DFT results

rhombohedral Al4GaP4As [R3m] | PET-OMat-S (machine-learned potential) | Hill shear modulus: 45.82 GPa | E_VRH: 114.8 GPa | single-crystal elastic constant C11: 146.7 GPa | single-crystal elastic constant C12: 47.35 GPa | single-crystal elastic constant C13: 38.06 GPa | single-crystal elastic constant C33: 156.8 GPa
tetragonal lithium gallium sulfide [I-42d] | PET-MAD-S 1.6 (machine-learned potential) | Hill shear modulus: 23.54 GPa | E_VRH: 60.43 GPa | single-crystal elastic constant C11: 66.29 GPa | single-crystal elastic constant C12: 30.52 GPa | single-crystal elastic constant C13: 39.88 GPa | single-crystal elastic constant C33: 66.47 GPa
rhombohedral B2PSb [R3m] | r2SCAN | Hill shear modulus: 115.0 GPa | E_VRH: 265.7 GPa | single-crystal elastic constant C11: 285.6 GPa | single-crystal elastic constant C12: 51.00 GPa | single-crystal elastic constant C13: 38.47 GPa
tetragonal CuMo2 [I4/mmm] | PET-MAD-S 1.6 (machine-learned potential) | Hill shear modulus: 84.13 GPa | E_VRH: 222.4 GPa | single-crystal elastic constant C11: 332.2 GPa | single-crystal elastic constant C12: 166.4 GPa | single-crystal elastic constant C13: 155.5 GPa | single-crystal elastic constant C33: 267.9 GPa
tetragonal AuNaRb2O [P4/mmm] | MACE-MPA-0 (machine-learned potential) | Hill shear modulus: 10.50 GPa | E_VRH: 26.54 GPa | single-crystal elastic constant C11: 32.76 GPa | single-crystal elastic constant C12: 6.01 GPa | single-crystal elastic constant C13: 10.89 GPa | single-crystal elastic constant C33: 54.38 GPa
trigonal Al5GaSbAs5 [P3m1] | SevenNet-l3i5 (machine-learned potential) | Hill shear modulus: 28.31 GPa | E_VRH: 73.28 GPa | single-crystal elastic constant C11: 98.58 GPa | single-crystal elastic constant C12: 41.27 GPa | single-crystal elastic constant C13: 36.13 GPa | single-crystal elastic constant C33: 110.7 GPa
cubic In4Pt4Cd3Mg [P-43m] | PET-OMAD-S (machine-learned potential) | Hill shear modulus: 18.93 GPa | E_VRH: 53.22 GPa | highest Γ-point phonon frequency of the simulation cell: 234.2 cm^-1 | excess enthalpy over a mechanical mixture of F-43m MgPtIn and F-43m CdPtIn: -2.556 meV atom⁻¹ | Hill-averaged Poisson ratio: 0.406 | longitudinal wave velocity of the polycrystalline aggregate: 3.386 km s⁻¹
NaInAs2O7 [C2] | SevenNet-l3i5 (machine-learned potential) | Hill shear modulus: 33.57 GPa | E_VRH: 88.95 GPa | Hill-averaged Poisson ratio: 0.325 | longitudinal wave velocity of the polycrystalline aggregate: 5.468 km s⁻¹ | polycrystalline shear wave velocity: 2.785 km s⁻¹ | Debye temperature from elastic constants: 386.1 K
tetragonal PdHfSrAs2 [I-4m2] | PET-OMat-S (machine-learned potential) | Hill shear modulus: 15.07 GPa | E_VRH: 41.72 GPa | single-crystal elastic constant C11: 94.99 GPa | single-crystal elastic constant C12: 55.81 GPa | single-crystal elastic constant C13: 44.97 GPa | single-crystal elastic constant C33: 70.28 GPa
orthorhombic PdFe2 [Cmmm] | MACE-MPA-0 (machine-learned potential) | Hill shear modulus: 49.29 GPa | E_VRH: 133.4 GPa | Hill-averaged Poisson ratio: 0.353 | longitudinal wave velocity of the polycrystalline aggregate: 4.899 km s⁻¹ | polycrystalline shear wave velocity: 2.333 km s⁻¹ | Debye temperature from elastic constants: 329.5 K
hexagonal ScYCTe [P63mc] | PET-MAD-S 1.6 (machine-learned potential) | Hill shear modulus: 68.63 GPa | E_VRH: 163.7 GPa | single-crystal elastic constant C11: 170.4 GPa | single-crystal elastic constant C12: 44.67 GPa | single-crystal elastic constant C13: 46.03 GPa | single-crystal elastic constant C33: 185.7 GPa
trigonal Pb3SSe2 [P-3m1] | PET-OMAD-S (machine-learned potential) | Hill shear modulus: 23.25 GPa | E_VRH: 60.23 GPa | single-crystal elastic constant C11: 79.10 GPa | single-crystal elastic constant C12: 26.37 GPa | single-crystal elastic constant C13: 41.62 GPa | single-crystal elastic constant C33: 64.13 GPa
Cd2SnO4 [C2/m] | PET-OMAD-S (machine-learned potential) | Hill shear modulus: 30.24 GPa | E_VRH: 80.85 GPa | energy relative to the Pbam phase: 74.64 meV atom⁻¹ | Hill-averaged Poisson ratio: 0.337 | longitudinal wave velocity of the polycrystalline aggregate: 4.127 km s⁻¹ | polycrystalline shear wave velocity: 2.047 km s⁻¹
tetragonal Co4Ru2ScZrC2 [I4/mmm] | MACE-MPA-0 (machine-learned potential) | Hill shear modulus: 85.81 GPa | E_VRH: 222.5 GPa | highest Γ-point phonon frequency of the simulation cell: 578.3 cm^-1 | excess enthalpy over a mechanical mixture of P4/mmm ScRuCo2C and P4/mmm ZrRuCo2C: 1.336 meV atom⁻¹ | Hill-averaged Poisson ratio: 0.297 | longitudinal wave velocity of the polycrystalline aggregate: 5.983 km s⁻¹
Li3TaSe2Te2 [Cmm2] | MACE-MPA-0 (machine-learned potential) | Hill shear modulus: 6.83 GPa | E_VRH: 17.65 GPa | Hill-averaged Poisson ratio: 0.292 | longitudinal wave velocity of the polycrystalline aggregate: 2.482 km s⁻¹ | polycrystalline shear wave velocity: 1.345 km s⁻¹ | Debye temperature from elastic constants: 138.2 K
monoclinic Ag4Rb2Fr2Te3Se [Cm] | PET-MAD-S 1.6+D3(BJ) (machine-learned potential) | Hill shear modulus: 13.37 GPa | E_VRH: 34.23 GPa | highest Γ-point phonon frequency of the simulation cell: 155.1 cm^-1 | excess enthalpy over a mechanical mixture of P-3m1 FrRbAg2Te2 and P-3m1 FrRbAg2Se2: 6.232 meV atom⁻¹ | Hill-averaged Poisson ratio: 0.281 | longitudinal wave velocity of the polycrystalline aggregate: 2.694 km s⁻¹